First-principles data

Heusler MnFe2Si, biaxially strained by -1% in the (001) plane by r²SCAN → density of states within about 0.2 eV of the Fermi energy 0.923 states/eV per atom, mean Fermi velocity ⟨vF⟩ 3.012 10⁵ m/s, electron spin polarization in an energy window around EF -31.25 %, maximum local spin moment 2.546 μB
Zr2VN3 (Immm) by r²SCAN → density of states within about 0.2 eV of the Fermi energy 0.342 states/eV per atom, electron spin polarization in an energy window around EF 30.27 %, maximum local spin moment 1.942 μB
HfRh6Ga (P4/mmm) by HSE → density of states within about 0.2 eV of the Fermi energy 0.407 states/eV per atom
CaAu2Sn7 intermetallic (No. 139), +1.5% [001] uniaxial strain by r2SCAN+SOC → density of states within about 0.2 eV of the Fermi energy 0.410 states/eV per atom
magnesium lutetium sulfide (MgLu2S3) (No. 164) by GGA-PBEsol → density of states within about 0.2 eV of the Fermi energy 0.252 states/eV per atom, G_Hill 49.46 GPa, VRH-averaged elastic modulus E 126.4 GPa, elastic tensor component C11 152.7 GPa, elastic tensor component C12 55.29 GPa, elastic tensor component C13 73.52 GPa
Cu2HgPbSe2Te2 (No. 5), in the unit cell of Cu2HgGeSe2Te2 by r²SCAN → density of states within about 0.2 eV of the Fermi energy 0.147 states/eV per atom
yttrium tungsten fluoride (YWF6) (No. 225), biaxially strained by +0.5% in the (001) plane by r²SCAN → density of states within about 0.2 eV of the Fermi energy 1.725 states/eV per atom, strain energy per atom 0.535 meV per atom, average in-plane normal stress (+ tensile, − compressive) 1.240 GPa
barium oxide (BaO4) (No. 10), in the unit cell of SrO4 by r2SCAN+D3(BJ) (remark: doubtful: a missing or small moment may come from starting with too little spin, or none) → density of states within about 0.2 eV of the Fermi energy 1.160 states/eV per atom
cubic PbVO3, in the unit cell of BaVO3 by LDA (VWN) → density of states within about 0.2 eV of the Fermi energy 0.399 states/eV per atom, electron spin polarization in an energy window around EF 15.52 %, maximum local spin moment 0.296 μB
FeCo4Pd intermetallic (No. 191) by GGA-PBEsol → density of states within about 0.2 eV of the Fermi energy 0.819 states/eV per atom, electron spin polarization in an energy window around EF -66.15 %, maximum local spin moment 2.660 μB, MAE density (easy axis if positive) -2.069 MJ/m³, orbital contribution to the magnetic moment of the most magnetic element 0.054 μB, G_Hill 81.86 GPa
NbMo intermetallic (No. 221) by optB88-vdW → density of states within about 0.2 eV of the Fermi energy 0.590 states/eV per atom, mean Fermi velocity ⟨vF⟩ 8.557 10⁵ m/s
titanium rhodium zinc germanide (TiRh4Zn2Ge) (No. 123), biaxially strained by +2% in the (001) plane by r²SCAN → density of states within about 0.2 eV of the Fermi energy 0.322 states/eV per atom, average in-plane normal stress (+ tensile, − compressive) 4.089 GPa